Calculated properties

formula  symmetry  functional  distance to the next valence band [eV]
C10H10N4O  P-1  r2SCAN+rVV10  0.15
LiCuIn2Se4  #82  r2SCAN+rVV10  0.00
(HCl)(Cl2)  #2  r2SCAN+rVV10  0.00
HgBeS2  #31  r²SCAN  0.44